| Formula | Case | Theory | Remark | Reaction energy per molecule (from the uncoated surface and the gas, negative if favourable) [eV] | Reaction energy per area (from the uncoated surface and the gas, negative if favourable) [eV/nm²] | Work function of the uncoated surface [eV] |
|---|---|---|---|---|---|---|
| clean Ni(111) | ordered monolayer of the alkyne C14H26 (R-C≡CH → RCC* + ½ H2, R = dodecyl), 5.5 molecules/nm², 2 per cell | rev-vdW-DF2 | not checked against measurements | -2.76 | -15.1 | 5.37 |